Relaxed structures from a DFT study of interstitial H in amorphous In-W oxide (In:W = 5:1)

They can include metastable forms and reference structures, such as a clean host or a free molecule. Learned potentials proposed many of the starting structures, and made any amorphous part.

A periodic cell (HIn50O105W10, charge -1), relaxed in HSE06:
166
Lattice="13.2757 0 0 0 13.2757 0 0 0 13.2757" pbc="T T T"
In 7.361 0.778 0.021
W 4.822 11.524 0.012
In 10.07 11.698 0.035
In 1.343 13.257 0.132
O 3.386 10.365 0.656
In 0.456 2.931 0.848
In 5.294 4.007 0.814
O 5.755 7.784 0.762
O 9.311 5.505 0.966
O 10.088 1.475 1.237
O 11.845 6.216 1.153
O 1.052 9.08 1.192
O 13.14 0.922 1.302
O 3.968 5.663 1.302
O 11.595 9.294 1.372
O 5.393 11.986 1.615
O 3.937 2.466 1.653
O 1.244 11.711 1.76
O 7.409 0.858 2.043
W 4.701 7.113 1.978
O 9.75 11.638 1.981
W 2.234 10.247 2.1
W 10.58 5.293 2.193
In 12.815 7.937 2.342
O 6.493 4.06 2.457
O 3.399 8.219 2.537
O 1.571 3.428 2.567
O 12.022 4.081 2.595
O 9.552 3.847 2.901
O 2.061 0.824 3.077
In 7.813 2.619 3.097
O 0.819 6.573 3.143
In 10.829 10.266 3.14
In 0.15 13.262 3.094
In 8.665 12.885 3.247
W 3.064 2.335 3.256
O 3.423 11.027 3.258
O 5.586 6.583 3.416
O 10.505 6.505 3.461
O 1.437 9.41 3.662
In 5.041 12.269 3.737
In 0.489 4.66 3.866
O 12.535 11.532 3.87
O 7.054 11.721 3.926
O 4.462 1.13 4
O 3.856 3.859 4.026
In 10.845 2.676 4.091
O 9.355 8.925 4.124
O 9.115 1.37 4.232
O 11.938 8.742 4.227
O 12.061 1.035 4.298
In 5.744 4.63 4.354
In 2.15 7.488 4.432
O 9.784 11.602 4.636
O 1.987 2.583 5
O 6.807 2.95 4.958
In 8.045 10.281 4.999
O 12.515 3.67 5.183
O 6.375 8.798 5.165
In 0.205 10.087 5.198
W 10.288 7.684 5.317
In 11.445 12.578 5.475
O 1.584 5.617 5.569
O 8.983 6.623 5.618
O 9.786 3.546 5.741
O 3.764 7.919 5.673
In 5.169 1.44 5.938
O 11.672 6.573 5.941
O 5.062 12.394 5.859
In 0.229 1.956 6.029
O 5.584 5.932 6.084
O 1.017 8.331 6.098
O 0.21 13.201 6.115
W 5.587 7.752 6.326
In 2.611 4.003 6.43
In 8.248 2.539 6.537
O 4.693 3.432 6.579
O 1.925 10.886 6.585
O 12.192 10.873 6.661
In 11.213 4.525 6.753
O 10.148 8.767 6.765
O 6.98 0.984 6.857
O 7.764 10.667 6.998
O 10.487 0.206 7.107
In 0.295 6.724 7.15
In 2.609 8.954 7.349
In 3.442 12.194 7.254
O 3.782 0.969 7.435
O 7.133 7.58 7.444
O 11.911 2.414 7.463
O 7.186 4.282 7.51
In 6.701 12.339 7.47
O 1.419 2.72 7.661
O 4.813 8.656 7.736
In 0.395 12.123 7.833
O 12.844 5.007 7.894
W 5.388 4.419 8.025
O 3.581 5.092 8.019
In 11.434 9.805 8.303
In 8.126 9.2 8.418
W 10.946 1.175 8.54
O 10.019 5.135 8.494
O 5.024 11.643 8.547
O 9.346 2.184 8.565
In 8.023 5.971 8.603
O 12.365 7.936 8.604
O 1.866 7.35 8.675
O 2.102 12.705 8.927
O 12.667 0.488 9.013
O 5.676 5.913 9.046
In 2.606 1.526 9.093
O 2.865 9.954 9.094
In 13.269 3.479 9.185
O 5.37 3.215 9.332
O 12.828 10.98 9.349
O 9.149 7.568 9.43
O 9.695 10.283 9.386
O 7.207 12.822 9.52
In 11.079 6.576 9.707
In 4.838 9.743 9.67
In 3.496 6.441 9.851
O 10.394 13.166 9.851
O 11.505 2.658 9.988
In 9.718 3.679 10.133
O 6.867 9.499 10.075
O 1.649 2.997 10.278
In 0.495 7.803 10.305
In 5.28 12.825 10.321
O 7.869 4.68 10.383
O 12.954 5.783 10.434
In 8.768 12.049 10.518
O 4.042 1.122 10.584
In 2.06 11.122 10.574
O 4.571 7.977 10.837
In 12.304 12.47 10.778
In 6.086 3.78 11.227
In 9.526 8.916 11.191
O 4.127 11.231 11.236
O 11.445 8.213 11.274
O 0.993 9.491 11.329
O 10.393 5.383 11.439
In 2.292 4.54 11.536
O 0.925 12.451 11.616
In 6.275 8.345 11.95
O 9.232 2.683 12.009
O 8.828 10.642 12.035
O 11.67 0.636 12.235
O 4.13 3.772 12.225
O 8.171 7.673 12.171
O 11.7 11.107 12.285
O 9.062 0.059 12.425
In 8.482 5.66 12.351
O 5.986 12.774 12.365
In 12.327 5.521 12.454
In 3.871 1.659 12.607
O 0.267 7.331 12.591
O 6.531 5.107 12.746
O 6.068 2.272 12.767
In 12.737 9.373 12.786
W 10.602 1.882 12.907
O 5.866 10.143 12.907
O 1.868 1.925 12.967
O 0.844 4.614 12.985
H 1.077 7.267 13.103
O 11.715 3.295 13.17
O 3.458 12.932 13.237

A periodic cell (In50O105W10), relaxed in r2SCAN:
165
Lattice="13.2757 0 0 0 13.2757 0 0 0 13.2757" pbc="T T T"
In 10.134 11.712 0.021
O 3.374 12.909 0.027
In 1.287 0.049 0.128
In 7.323 0.704 0.087
O 3.378 10.327 0.633
O 5.682 7.815 0.719
In 5.336 4.053 0.781
O 9.263 5.585 0.986
In 0.166 2.952 1.098
O 11.844 6.245 1.17
O 1.012 9.123 1.191
O 9.897 1.468 1.268
O 3.934 5.636 1.286
O 11.547 9.286 1.327
O 13.092 0.907 1.355
O 5.433 11.941 1.546
O 4.004 2.471 1.6
O 1.212 11.747 1.745
W 4.645 7.116 1.947
O 9.736 11.65 1.965
O 7.304 0.811 2.119
W 2.195 10.268 2.096
W 10.568 5.292 2.159
In 12.814 7.933 2.278
O 6.587 4.119 2.394
O 3.356 8.224 2.549
O 1.606 3.45 2.585
O 12.083 4.049 2.553
O 9.591 3.785 2.812
O 2.082 0.841 3.043
In 7.831 2.606 3.048
O 0.829 6.612 3.142
In 10.805 10.238 3.103
W 3.094 2.361 3.228
O 3.425 11.072 3.219
In 0.201 13.221 3.158
In 8.668 12.881 3.262
O 5.575 6.611 3.373
O 10.476 6.422 3.502
O 1.439 9.46 3.673
In 5.061 12.291 3.668
O 4.497 1.138 3.947
In 0.546 4.721 3.887
O 12.496 11.508 3.862
O 7.051 11.703 3.903
O 3.92 3.876 3.966
In 10.888 2.688 4.057
O 9.338 8.867 4.136
O 11.925 8.724 4.205
O 12.033 1.013 4.261
O 9.099 1.379 4.305
In 5.804 4.65 4.278
In 2.177 7.535 4.412
O 9.763 11.564 4.627
O 6.809 2.939 4.917
O 2.083 2.576 5.031
In 8.029 10.258 4.98
O 12.572 3.664 5.129
O 6.366 8.807 5.145
In 0.138 10.073 5.186
W 10.29 7.681 5.355
In 11.413 12.577 5.462
O 9.801 3.64 5.645
O 1.704 5.667 5.551
O 3.782 8.051 5.671
O 9.003 6.598 5.764
O 5.084 12.418 5.819
In 5.212 1.445 5.88
O 11.719 6.591 5.929
In 0.272 1.965 6.017
O 5.59 5.945 5.996
O 0.253 13.196 6.009
O 1.025 8.361 6.097
W 5.585 7.727 6.293
In 8.382 2.415 6.381
In 2.597 4.023 6.501
O 1.927 10.938 6.544
O 4.709 3.438 6.578
In 11.263 4.537 6.708
O 12.179 10.89 6.688
O 7.011 0.997 6.843
O 10.195 8.789 6.791
O 7.729 10.651 6.978
O 10.411 0.178 7.079
In 0.309 6.767 7.159
In 3.457 12.252 7.195
O 11.857 2.4 7.321
In 2.594 9.052 7.313
O 7.263 4.269 7.435
O 7.097 7.606 7.43
In 6.711 12.353 7.446
O 3.886 1.007 7.472
O 1.417 2.696 7.694
O 13.045 4.918 7.668
In 0.397 12.153 7.776
O 4.701 8.363 7.898
W 5.519 4.257 8.023
O 3.674 5.029 8.113
In 8.136 9.219 8.401
In 11.473 9.823 8.39
W 10.965 1.207 8.467
O 9.367 2.229 8.516
O 10.138 5.169 8.47
In 8.119 5.969 8.5
O 5.022 11.634 8.517
O 12.473 7.957 8.635
O 1.927 7.308 8.695
O 12.681 0.506 8.916
O 2.123 12.737 8.869
In 2.608 1.545 9.089
O 5.809 5.788 9.063
O 2.855 9.95 9.105
O 5.55 3.029 9.306
In 0.019 3.683 9.271
In 3.899 6.791 9.257
O 9.138 7.586 9.383
O 9.672 10.346 9.375
O 12.892 11.037 9.363
O 7.193 12.855 9.501
In 11.107 6.661 9.73
In 4.823 9.826 9.732
O 11.569 2.673 9.924
O 10.418 13.224 9.853
In 9.787 3.7 10.108
O 6.837 9.425 10.068
O 1.749 3.135 10.218
O 7.938 4.699 10.331
O 12.964 5.618 10.323
In 5.258 12.905 10.271
In 0.651 7.803 10.373
In 1.993 11.225 10.519
In 8.782 12.124 10.511
O 3.986 1.165 10.647
In 12.293 12.547 10.767
O 4.485 7.937 10.851
In 6.175 3.764 11.197
O 11.349 8.312 11.152
In 9.431 8.976 11.18
O 4.079 11.308 11.201
O 1.036 9.605 11.326
O 10.429 5.418 11.437
O 0.95 12.71 11.513
O 9.161 2.705 11.947
In 6.239 8.251 11.932
O 8.799 10.716 12.044
In 2.135 3.868 12.051
O 4.171 3.8 12.169
O 8.161 7.684 12.191
O 11.619 0.663 12.295
In 8.518 5.67 12.316
O 11.776 11.137 12.275
O 9.039 0.087 12.427
In 12.361 5.657 12.42
O 0.248 7.356 12.392
O 5.864 12.872 12.356
In 4.017 1.552 12.732
O 6.528 5.176 12.676
In 12.748 9.312 12.728
O 6.124 2.309 12.806
O 5.835 10.14 12.762
W 10.465 1.872 12.928
O 1.91 2.045 13.081
O 11.536 3.305 13.236
O 0.681 4.591 13.2
W 4.76 11.473 13.246
